{"compound": "Mn2IrCo2CuAl2", "space_group": "P-4m2, #115", "system": "P-4m2 order with 67% unlike pairs", "method": "DFT (PBEsol)", "N(E) within ~0.4 eV of EF [states/eV per atom]": 0.602, "DOS spin polarization near EF [%]": 27.55, "largest on-site spin moment [μ_B]": 3.022, "relative energy taking the P-4m2 atomic ordering with 100% unlike-species pairs as zero [meV per atom]": 5.178}
{"compound": "tantalum niobium molybdenum sulfide (TaNb2MoS8)", "space_group": "P-6m2, #187", "system": "+3% uniaxial strain along [1-100]", "method": "rev-vdW-DF2", "N(E) within ~0.4 eV of EF [states/eV per atom]": 0.536, "strain-induced change in total energy [meV per atom]": 8.470, "stress along the uniaxial loading direction (positive for tension) [GPa]": 4.776}
{"compound": "niobium cobalt nickel silicide (Nb4CoNi3Si4)", "space_group": "Pm, #6", "method": "DFT (PBEsol)", "N(E) within ~0.4 eV of EF [states/eV per atom]": 0.610}
{"compound": "ordered MgTe0.5S2.5", "space_group": "C2/c, #15", "method": "r2SCAN meta-GGA", "N(E) within ~0.4 eV of EF [states/eV per atom]": 0.150}
{"compound": "ThBi", "space_group": "Imma", "method": "DFT (PBEsol)", "N(E) within ~0.4 eV of EF [states/eV per atom]": 1.009, "frequency of the highest optical mode at Γ in the computed cell [cm^-1]": 131.6, "relative energy vs. R-3m ordering [meV per atom]": -83.13}
{"compound": "InGaNAs", "space_group": "Pm, #6", "method": "SCAN", "N(E) within ~0.4 eV of EF [states/eV per atom]": 0.118}
{"compound": "La5YAs6", "space_group": "C2/m", "method": "MS-PBEl", "N(E) within ~0.4 eV of EF [states/eV per atom]": 0.111}
{"compound": "ordered Hf0.5Zr0.5S1.25Te0.75", "space_group": "Pm, #6", "method": "rev-vdW-DF2", "N(E) within ~0.4 eV of EF [states/eV per atom]": 0.188}
{"compound": "ScBN2", "space_group": "P3m1, #156", "system": "on the lattice of AlBN2", "method": "DFT-LDA", "N(E) within ~0.4 eV of EF [states/eV per atom]": 0.745}
{"compound": "iron cobalt palladium boride (Fe4Co3PdB4)", "space_group": "Amm2, #38", "system": "+5.4% shear strain between [100] and [010]", "method": "BEEF-vdW", "N(E) within ~0.4 eV of EF [states/eV per atom]": 0.842, "DOS spin polarization near EF [%]": -37.03, "largest on-site spin moment [μ_B]": 1.990}
{"compound": "intermetallic FePt5", "space_group": "Cmmm, #65", "system": "spins ferromagnetic", "method": "N12", "N(E) within ~0.4 eV of EF [states/eV per atom]": 1.042, "DOS spin polarization near EF [%]": -25.53, "largest on-site spin moment [μ_B]": 3.050}
{"compound": "Ga5B3N7Sb", "space_group": "P3m1, #156", "method": "r2SCAN meta-GGA", "N(E) within ~0.4 eV of EF [states/eV per atom]": 0.059}
{"compound": "intermetallic Au3InSn3", "space_group": "R-3, #148", "method": "r2SCAN meta-GGA", "N(E) within ~0.4 eV of EF [states/eV per atom]": 0.402}
{"compound": "FeAg2ZnO4", "space_group": "P2/m", "system": "spins parallel", "method": "AM05", "N(E) within ~0.4 eV of EF [states/eV per atom]": 0.411, "DOS spin polarization near EF [%]": -79.95, "largest on-site spin moment [μ_B]": 1.652}
{"compound": "Co3GeTe4", "space_group": "I-42m, #121", "system": "spins ferromagnetic", "method": "DFT-LDA", "N(E) within ~0.4 eV of EF [states/eV per atom]": 1.201, "DOS spin polarization near EF [%]": -57.91, "largest on-site spin moment [μ_B]": 1.741}
{"compound": "intermetallic Pd5AuSn3", "space_group": "P6_3/mcm, #193", "method": "HSE06 hybrid DFT", "N(E) within ~0.4 eV of EF [states/eV per atom]": 0.254, "shear modulus (VRH average) [GPa]": 42.66, "E_VRH [GPa]": 116.7, "elastic constant C11 [GPa]": 224.5, "elastic constant C12 [GPa]": 121.5, "elastic constant C13 [GPa]": 106.7}